First-principles data

InGeTe3 (P-31m) was studied in HSE06+D3, where its calculated least direct gap equals 1.08 eV, its calculated band gap with spin-orbit coupling equals 0.47 eV, its density equals 6.38 g/cm³ and its energy above competing phases equals -26 meV/atom.